Simulation summary

Task: estimate the r2SCAN+rVV10 result for the etch step CH3F(g) → CH3 (on 1 O) + F (on 1 W) (CH3F breaking its C-F bond) on pristine monoclinic WO3(001) (1.08 nm² supercell).
Answer: Bader atomic charge of the reacting oxygen atom in the transition-state structure -0.87 e

Task: estimate the r2SCAN+rVV10 result for the reaction O-H* + Sn(NEtMe)4 → O-Sn(NEtMe)3* + HNEtMe (first ligand exchange) on hydroxylated rutile SnO2(110), with 4.7 terminal OH and 4.7 bridging OH per nm² (1.29 nm² cell) (remark: crowded by its periodic images; other bonds change too; sensitive to the slab's thickness).
Answer: qB(reacting O, TS) -1.29 e, qB(reacting H, TS) 0.60 e, qB(reacting Sn, TS) 2.14 e and qB(reacting N, TS) -1.18 e